When the Ti_Al-Ga_Al complex in AlN (charge 0, spin 1/2, about C1 symmetry, nucleus: Al with 4 N at 1.86 to 1.90 Å, 3.17 Å from the atom with the most spin) is calculated with DD-PBE0 on HSE06 geometries (remark: the isotropic part lacks core polarization), the isotropic ²⁷Al hyperfine coupling a is 15.1 MHz and the axial ²⁷Al hyperfine coupling b (A∥ = a + 2b) is 1.19 MHz.
We ran PBEsol on HSE06 geometries on Hf on Al's site next to a vacancy of Al in alpha-Al2O3 (R-3c) (charge -3, spin 1/2, about C1 symmetry, nucleus: Al with 6 O at 1.86 to 1.95 Å, part of the defect, 3.58 Å from the atom with the most spin) (remark: the isotropic part lacks core polarization) and found that its isotropic ²⁷Al hyperfine coupling a is 1.54 MHz and its axial ²⁷Al hyperfine coupling b (A∥ = a + 2b) is 0.52 MHz.